Computed values

We ran optB88-vdW//rev-vdW-DF2 on CH₃CH₂I* → CH₃CHI* + H* on Rh(111) precovered with 1.3 hfac nm⁻² (1.57 nm² cell, hfac: hexafluoroacetylacetonate) (remark: not checked against measurements) and found that its ΔE_rxn (species adsorbed separately) is 0.04 eV.
We ran RPBE//rev-vdW-DF2 on SiIOH(ads) → OH(ads) + SiI(ads) on Mo/Si-terminated t-MoSi₂(110) (remark: not checked against measurements) and found that its ΔE_rxn (species adsorbed separately) is 0.33 eV.
When the ligand transfer F* + AlCl2(CH3) → Cl* + AlFCl(CH3), which hands Cl to a top Mg atom (originally bonded to 5 F) on MgF₂(110) (surface area of 1.58 nm² per cell) is calculated with ωB97M-V//r2SCAN+rVV10 (remark: not checked against measurements; the ligand ends on another atom), the reaction energy from the most stable bound state found to the separated products is 2.51 eV.
We ran RPBE//rev-vdW-DF2 on the elementary step SiF₄* → SiF₃* + F* on RuSi(110) (CsCl structure, Ru/Si termination) precovered with 14.4 Si nm⁻² (in-plane cell area 0.97 nm²) (remark: not checked against measurements; the surface itself rearranges) and found that its ΔE_rxn (species adsorbed separately) is -0.20 eV.
When Al(N(CH₃)₂)F₂* → Al(N(CH₃)₂)F* + F* on the Al-terminated Ni₂Al₃(101̄1) surface is calculated with r2SCAN+rVV10//rev-vdW-DF2 (remark: this method puts whole depositions too far uphill), the ΔE_rxn (species adsorbed separately) is 0.35 eV.
We ran r2SCAN+rVV10 on the reaction Se-Se + HF → Se-F + H-Se of one molecule with one Se-Se bond in amorphous As2Se3 (mean over 3 typical bonds) (remark: this method missed its lab check on reaction energies; a learned potential made the glass; many such bonds gave no path; at some sites the attacked bond doesn't fully break) and found that its ΔE_rxn (vs. free molecule + empty glass, negative = favourable) is 1.27 eV.
When the reaction SbCl3(g) → SbCl2* + Cl* (dissociative adsorption; SbCl2 goes to the Si rest atom and Cl to the Si adatom) at an adatom and the nearest rest atom (bare Si and bare Si) on clean Si(111)-(2×2) with adatoms (A = 1.54 nm² per surface cell) is calculated with HSE06-D3(BJ)//r2SCAN+rVV10 (remark: not checked against measurements; other bonds change too), the reaction energy relative to the separated reactants is -2.38 eV.
We ran RPBE//rev-vdW-DF2 on the elementary step *SiCl₃F → *SiCl₃ + *F on the Ni/Si-terminated (010) facet of NiSi in the cell setting with b < a < c (remark: not checked against measurements) and found that its ΔE_rxn (species adsorbed separately) is -0.66 eV.
We ran rev-vdW-DF2 on the reaction MoOBr3* → MoBr3* + O* on Si-terminated Mo5Si3(110) (remark: this method puts whole depositions too far uphill) and found that its ΔE_rxn (species adsorbed separately) is -1.25 eV.
We ran RPBE//r2SCAN+rVV10 on the reaction C2H5* + H* → C2H6(g) (recombinative desorption) at two neighbouring top atoms (N-C2H5 and N-H) on GaN(0001̄) with H background coverage around the reaction site (0.75 ML H coverage, 1.05 nm² surface cell) (remark: not checked against measurements) and found that its reaction energy to the separated products is 3.04 eV.
When Ti₅Si₃(0001), Si/Ti-terminated: CO* → C* + O* is calculated with rev-vdW-DF2 (remark: not checked against measurements; the program warned about an electronic state; an adsorbed atom has sunk below the surface), the ΔE_rxn (species adsorbed separately) is -5.06 eV.
We ran RPBE//rev-vdW-DF2 on dissociation of adsorbed AlH(CH₃) into Al(CH₃)* and H* on Al-terminated NiAl(100) (remark: this method puts whole depositions too far uphill) and found that its ΔE_rxn (species adsorbed separately) is -0.34 eV.
We ran optB88-vdW//rev-vdW-DF2 on the reaction N2H4* → NH2NH* + H* on Ru(0001) precovered with 5.9 C2H5 per nm² (1.02 nm² cell) (remark: not checked against measurements) and found that its ΔE_rxn (species adsorbed separately) is -0.88 eV.
We ran optB88-vdW//rev-vdW-DF2 on CCHCHCC(ads) → CHCHCC(ads) + C(ads) on mixed-terminated (Al/Co) CoAl(110) (remark: not checked against measurements) and found that its ΔE_rxn (species adsorbed separately) is 0.54 eV.
We ran r2SCAN+rVV10 on the etch step (*Ge)GeBr3 → *GeBr + GeBr2(g) (GeBr2 leaving) on Ge(111) with a monolayer of H (one on each outermost Ge atom) (simulation cell of 1.25 nm²) (remark: this method missed its lab check on desorption) and found that its reaction energy to separated products is 1.06 eV.
We ran r2SCAN+rVV10//rev-vdW-DF2 on SiIOC(CH₃)(CHC(CH₃)(O))(a) → acac(a) + SiI(a) on CoSi₂ (110) with Co/Si termination (acac: acetylacetonate) (remark: not checked against measurements) and found that its ΔE_rxn (species adsorbed separately) is -0.28 eV.